[RPBE] Cu diffusion along the Σ19 (331)[1-10] symmetric tilt grain boundary in fcc Al (remark: the same calculation in r2SCAN missed its lab check): segregation energy relative to the most stable site in bulk Al (negative = favourable) = -0.29 eV